First-principles data

regular Si-O bond near the interface of nitrided SiO2 on Si0.75Ge0.25(110) strained to Si, 0.0 Å into the amorphous SiO2 from interface 1, total charge 0, reaction: among the atoms of Si-O + H2, a step that breaks H-H and forms Si-H and O-H by r2SCAN+rVV10 (remark: one path at one site in one model; a more direct path may be much lower; not checked against measurements) -> apparent reaction barrier measured from the isolated neutral site and gaseous H2 2.17 eV
near-interfacial V_O center in the SiO2 (amorphous)/β-Ga2O3(-201) stack, 6.1 Å into the β-Ga2O3 from interface 1, total charge 0, reaction: the O vacancy + H2 → 2 H on its cations by r2SCAN meta-GGA (remark: one path at one site in one model; the H2 is bound to the site; not checked against measurements) -> apparent reaction barrier measured from the isolated neutral site and gaseous H2 2.23 eV, energy of the final state with respect to the neutral site plus free H2 0.60 eV